r2SCAN+rVV10 predicts that BiRbSiS4 (P21/c) has a ρ_calc of 4.08 g/cm³, a signed distance to the hull of all other phases (positive above) of -24 meV atom⁻¹ and a crystal binding energy relative to isolated atoms of 3.87 eV atom⁻¹. Experiment gives BiRbSiS4 (monoclinic) a density of 4.015 g/cm³ (153 K, X-ray density).
DFT (PBE) gives TaCsB2O6 (Pmn21) a ρ_calc of 4.76 g/cm³ and a crystal binding energy relative to isolated atoms of 6.60 eV atom⁻¹.
r2SCAN meta-GGA gives BePtV (P63/mmc) (non-spin-polarized) a ρ_calc of 11.73 g/cm³, a crystal binding energy relative to isolated atoms of 5.30 eV atom⁻¹ and a density of states at the Fermi energy of 0.44 per eV per atom.
DFT (PBE) predicts that MnBe2F6 (I-42m) has a ρ_calc of 1.53 g/cm³, a signed distance to the hull of all other phases (positive above) of 41 meV atom⁻¹ and a crystal binding energy relative to isolated atoms of 4.94 eV atom⁻¹.
r2SCAN meta-GGA gives FeRb3O3 (P21/m) a ρ_calc of 3.73 g/cm³, a signed distance to the hull of all other phases (positive above) of 63 meV atom⁻¹ and a crystal binding energy relative to isolated atoms of 3.71 eV atom⁻¹.
r2SCAN+rVV10 gives Rb2HgTe2O6 (R-3m) a ρ_calc of 5.80 g/cm³ and a crystal binding energy relative to isolated atoms of 3.52 eV atom⁻¹.
r2SCAN+rVV10 predicts that YCl3 (P63/mmc) has a ρ_calc of 2.56 g/cm³, a signed distance to the hull of all other phases (positive above) of 117 meV atom⁻¹ and a crystal binding energy relative to isolated atoms of 4.65 eV atom⁻¹. When YCl3 (C2/m) is measured, the density is 2.67 g/cm³ and the cohesive energy is 4.64 eV per atom (heats of formation).
r2SCAN meta-GGA gives V2NiB2 (Immm) a ρ_calc of 6.53 g/cm³, a signed distance to the hull of all other phases (positive above) of 68 meV atom⁻¹, a crystal binding energy relative to isolated atoms of 5.95 eV atom⁻¹ and a density of states at the Fermi energy of 0.54 per eV per atom.